Simulation summary

Calculations on a shorted capacitor of wurtzite Al0.67Sc0.33N (0001) between Mo(110) electrodes (8 cation planes thick, ordered alloy with zigzag chains of the rarer cation, bcc Mo strained to fit the film, abrupt single-domain model, with W in place of the metal of the electrode's first plane at its top interface, polarized toward the top interface) with r²SCAN+rVV10 (remark: not checked against measurements) yield an out-of-plane polarization at the film center normalized to the bulk value of 103 %. Calculations on the etch step (*Ge)GeCl3 + *Si-Cl → *Ge-*Si + GeCl4(g), where the two that stay were already bonded before the step (GeCl4 leaving, with a neighbour's Cl; once the site has reacted with 2 HCl) on Si₀.₅Ge₀.₅(100)(2×1) with two Cl per dimer (one on each atom) (Ge site with initial bond lengths Ge–Cl 2.15, 2.15, 2.16 Å and Ge–Ge 2.49 Å, 2.49 Å bond cleaved, 1.22 nm² cell) with transition-state theory on r²SCAN+rVV10 (remark: this method missed its lab check on barriers; includes the strain of a crowded layer; one random arrangement of the alloy; the products lie above the transition state) yield a log (base 10) of the elementary rate constant for barrier crossing, in 1/s, at a temperature of 25 °C of -12.9, a log (base 10) of the elementary rate constant for barrier crossing, in 1/s, at a temperature of 250 °C of -1.3 and a log (base 10) of the elementary rate constant for barrier crossing, in 1/s, at a temperature of 600 °C of 4.9. With harmonic transition-state theory on RPBE//rev-vdW-DF2, we obtain for dissociation of adsorbed CH₃C(CH₃)NH into CH₃C(CH₃)N* and H* on Al-terminated NiAl(100) a log10 of the forward rate constant in s⁻¹ at 200 °C of 3.1, a log10 of the forward rate constant in s⁻¹ at 300 °C of 5.2, a log10 of the forward rate constant in s⁻¹ at 400 °C of 6.7, a log10(k_rev/s⁻¹) at 300 °C, per site at unit coverages of -1.3 and a log10 of the probability of reaction per surface impingement from the gas at 300 °C of -1.2. Calculations on a C atom (bonded to H and 2 C, and to Si of the surface; one of 2 alike) of intact adsorbed aniline on Si(111)-2×2 with adatoms plus rest atoms, clean (at a coverage of 0.65/nm²) with r²SCAN ΔSCF on r²SCAN+rVV10 geometries (remark: the real surface's full reconstruction is left out) yield an EB(C 1s) (adsorbate-free surface E_vac = 0, calibrated to one experimental line) of 289.12 eV.